[LDA (VWN)] SnSO [Imma] (remark: doubtful: it includes the strain energy of another functional's geometry): SnS₂–SnO₂ mixing energy (Fd3̄m endmembers as reference) = 14.35 meV atom⁻¹